Computed values

At the DFT (r2SCAN) level, RbCd3RhO5 in P2/m, no. 10 shows a ΔEf of -1.16 eV atom⁻¹. At the r2SCAN+rVV10 level, NaF in I41md, no. 109 shows a calculated minimum direct band gap of 6.85 eV. When NaF (NaCl structure, Fm-3m) is measured, the band gap is 11.6 eV. According to DFT (r2SCAN), Pa2Pt5In4 in R3m, no. 160 has a ΔEf of -0.79 eV atom⁻¹. According to r2SCAN+rVV10, KLiBeO2 in Pbcm, no. 57 has a volume per atom of 13.0 Å^3/atom.